First-principles data

Calculations on Bi substituting for Te (next to 4 Cd) in Mg3Cd3Se4Te2 (space group P3m1) (1 in 8) with GGA-PBEsol (remark: doubtful: the moment doesn't fit the electron count, so bands are partly filled on this k-mesh) yield a net spin magnetisation per cell of 0.556 Bohr magnetons and a maximum atom-resolved spin moment of 0.147 Bohr magnetons. Calculations on a carbon-on-nitrogen substitution (site 7 of 7) in Ga4Al3N7 (space group R3m, no. 160) (14.3% C-doped) with GGA-PBEsol (remark: doubtful) yield a net spin magnetisation per cell of 0.201 Bohr magnetons and a maximum atom-resolved spin moment of 0.081 Bohr magnetons.